Calculated properties

Calculations on Sr2NiZn2As3 (space group P6_3/mmc) with r2SCAN meta-GGA yield a r2SCAN saturation magnetization μ_0M_s of 0.02 T.